r²SCAN predicts that Pd$_{12}$Au$_{3}$Bi (space group P4/mmm) has a net magnetization of 0.050 T and a DOS spin polarization at E$_{F}$ of -16 %.

r²SCAN gives ordered Sr$_{0.8}$Ca$_{0.2}$ (space group R$\bar{3}$m) a net magnetization of 0.028 T and a DOS spin polarization at E$_{F}$ of -15 %.

r2SCAN+U gives BiGaCrO$_{5}$ (space group C2/c) a net magnetization of 0.24 T and a DOS spin polarization at E$_{F}$ of 100 %.

r²SCAN gives SrLa$_{3}$Rh (space group P6$_{3}$/mmc) a net magnetization of 0.061 T and a DOS spin polarization at E$_{F}$ of 21 %.

r²SCAN predicts that Ti4Sb (space group Imma) has a net magnetization of 0.14 T and a DOS spin polarization at E$_{F}$ of 29 %.

r²SCAN gives Fe$_{5}$NiPt$_{4}$ (space group Pmmm) a net magnetization of 1.56 T and a DOS spin polarization at E$_{F}$ of -59 %.

r²SCAN gives CrFe$_{3}$Rh$_{12}$ (space group P4/mmm) a net magnetization of 0.58 T and a DOS spin polarization at E$_{F}$ of -22 %.

r2SCAN+U gives MgTiV(PO$_{4}$)$_{3}$ (space group Cc) a net magnetization of 0.11 T.

r²SCAN gives Fe$_{3}$PdP$_{4}$ (space group Pm) a net magnetization of 0.057 T and a DOS spin polarization at E$_{F}$ of 27 %.

r²SCAN gives Fe$_{4}$Rh$_{3}$Pd$_{2}$ (space group C2/m) a net magnetization of 1.54 T and a DOS spin polarization at E$_{F}$ of -63 %.

r2SCAN+U+rVV10 gives KCu$_{2}$MoCl$_{8}$ (space group P$\bar{1}$) a net magnetization of 0.039 T.

r2SCAN+U predicts that Tutton's salt Tl$_{2}$Co(SO$_{4}$)$_{2}$·6H$_{2}$O has a net magnetization of 0.10 T.